| Compound | Space group | System | Theory | Calculated energy band gap [eV] |
|---|---|---|---|---|
| Ti₂Ni₂Cu₂Al₉ | P3m1, No. 156 | +3.38% shear strain between [0001] and [11-20] | DFT-PBEsol | 0.00 |